First-principles data

DD-RSH-CAM run on α-N4Si3 (space group P31c), arsenic interstitial (remark: a lower state may be missing; a further charge may be stable; this method missed its lab check) finished: highest stable defect charge state = 3 e
DFT-HSE06 run on cubic Cu2O (space group Pn-3m), aluminum-on-copper substitution (remark: a further charge may be stable; a charge may not be stable) finished: highest stable defect charge state = 2 e
DD-RSH-CAM run on Al2MgO4 spinel, germanium-on-magnesium substitution (remark: a further charge may be stable) finished: highest stable defect charge state = 2 e, lowest stable charge state q = 0.00 e
r²SCAN with HSE06 band edges run on ferroelectric LiO3Ta (space group R3c), antimony-on-lithium substitution (remark: a further charge may be stable) finished: highest stable defect charge state = 4 e, lowest stable charge state q = 2 e
DFT-HSE06 run on galena (PbS) (space group Fm-3m), Sn on Pb's site (remark: a charge may not be stable; this method missed its lab check) finished: highest stable defect charge state = 2 e, lowest stable charge state q = 0.00 e
r²SCAN with HSE06 band edges run on sphalerite SeZn, germanium-on-selenium substitution finished: highest stable defect charge state = 2 e, lowest stable charge state q = -2 e
DD-RSH-CAM run on CuAu-ordered GaAlAs2 (space group P-4m2), W on Al's site, an ordered alloy finished: highest stable defect charge state = 1 e, lowest stable charge state q = -1 e
DFT-HSE06 run on monoclinic Al7InN8 (space group Cm), cadmium-on-indium substitution, alloy with an ordered atomic arrangement (remark: a lower state may be missing; a further charge may be stable; not checked against measurements) finished: highest stable defect charge state = 1 e, lowest stable charge state q = -1 e
DD-RSH-CAM run on alpha-Ga2O3 (space group R-3c), titanium interstitial (remark: a lower state may be missing; the guest may have taken a host atom's site; a further charge may be stable; this method missed its lab check) finished: highest stable defect charge state = 4 e
DD-RSH-CAM run on 2H-AlN, vanadium-on-aluminum substitution (remark: this method missed its lab check) finished: highest stable defect charge state = 2 e, lowest stable charge state q = -1 e
DD-RSH-CAM run on zinc-blende GaAs (space group F-43m), B on As's site (remark: a further charge may be stable) finished: highest stable defect charge state = 0.00 e, lowest stable charge state q = -2 e
r²SCAN+rVV10 with HSE06 band edges run on zinc-blende CdTe (space group F-43m), Cu on Cd's site (remark: a further charge may be stable; this method missed its lab check) finished: highest stable defect charge state = 0.00 e, lowest stable charge state q = -1 e
DFT-HSE06 run on zinc-blende InP (space group F-43m), Na on In's site (remark: a further charge may be stable) finished: highest stable defect charge state = 0.00 e, lowest stable charge state q = -2 e
r²SCAN with HSE06 band edges run on tetragonal rutile O2Sn, molybdenum interstitial (remark: a lower state may be missing; the guest may have taken a host atom's site; a further charge may be stable) finished: highest stable defect charge state = 6 e
r²SCAN with HSE06 band edges run on zinc-blende CdS (space group F-43m), interstitial Al (remark: a lower state may be missing; a further charge may be stable) finished: highest stable defect charge state = 3 e
DD-RSH-CAM run on t-Te, magnesium interstitial (remark: a further charge may be stable; a lower state may be missing; this method missed its lab check) finished: highest stable defect charge state = 2 e, lowest stable charge state q = 0.00 e
DD-RSH-CAM run on h-BN, zinc interstitial (remark: a lower state may be missing; this method missed its lab check) finished: highest stable defect charge state = 2 e, lowest stable charge state q = -1 e
DD-RSH-CAM run on cubic TeZn (space group F-43m), germanium-on-tellurium substitution finished: highest stable defect charge state = 1 e, lowest stable charge state q = -2 e
DFT-HSE06 run on hexagonal La2O3, ruthenium-on-lanthanum substitution (remark: a further charge may be stable; the carriers may be the host's own; a charge may not be stable) finished: highest stable defect charge state = 5 e
r²SCAN+rVV10 with HSE06 band edges run on zinc-blende InSb (space group F-43m), titanium-on-indium substitution (remark: this method missed its lab check) finished: highest stable defect charge state = 1 e, lowest stable charge state q = 0.00 e
DD-RSH-CAM run on zinc-blende AsIn, copper-on-indium substitution (remark: a further charge may be stable; this method missed its lab check) finished: highest stable defect charge state = 0.00 e, lowest stable charge state q = -1 e
r²SCAN with HSE06 band edges run on zinc-blende AlAs, lead-on-aluminum substitution (remark: a further charge may be stable; this method missed its lab check) finished: highest stable defect charge state = 1 e, lowest stable charge state q = 0.00 e
r²SCAN+rVV10 with HSE06 band edges run on tetragonal Al2AsSb (space group P-4m2), magnesium interstitial, alloy with an ordered atomic arrangement (remark: a lower state may be missing; a further charge may be stable) finished: highest stable defect charge state = 2 e, lowest stable charge state q = 0.00 e
r²SCAN with HSE06 band edges run on ceria (CeO2) (space group Fm-3m), scandium-on-cerium substitution (remark: a further charge may be stable; this method missed its lab check) finished: highest stable defect charge state = 2 e, lowest stable charge state q = -1 e
DFT-HSE06 run on B-Ta2O5 (space group C2/c), Gd on Ta's site (remark: a further charge may be stable) finished: highest stable defect charge state = 0.00 e, lowest stable charge state q = -2 e
DFT-HSE06 run on HfZrO4 (space group Cmmm), interstitial N (remark: a lower state may be missing; a further charge may be stable; this method missed its lab check) finished: highest stable defect charge state = 3 e, lowest stable charge state q = -3 e
r²SCAN with HSE06 band edges run on cubic O3Sc2 (space group Ia-3), chromium interstitial (remark: a lower state may be missing; a further charge may be stable; a charge may not be stable; the carriers may be the host's own) finished: highest stable defect charge state = 5 e
DFT-HSE06 run on alpha-GeSe (space group Pnma), sodium-on-germanium substitution (remark: not checked against measurements) finished: highest stable defect charge state = 0.00 e, lowest stable charge state q = -1 e
DD-RSH-CAM run on triclinic Ge4SSe3 (space group P-1), arsenic-on-germanium substitution, ordered alloy, host site 2i (neighbors: 1 × S, 2 × Se, ⟨d⟩ = 2.53 Å) (remark: this method missed its lab check) finished: highest stable defect charge state = 1 e, lowest stable charge state q = -1 e
r²SCAN with HSE06 band edges run on rock-salt MgO, gallium-on-magnesium substitution (remark: a further charge may be stable; this method missed its lab check) finished: highest stable defect charge state = 1 e, lowest stable charge state q = 0.00 e
DFT-HSE06 run on hexagonal GaN, tungsten-on-gallium substitution (remark: a further charge may be stable) finished: highest stable defect charge state = 3 e, lowest stable charge state q = 0.00 e
DD-RSH-CAM run on 3R-MoS2 (space group R3m), interstitial Ti (remark: a lower state may be missing; this method missed its lab check) finished: highest stable defect charge state = 2 e, lowest stable charge state q = 0.00 e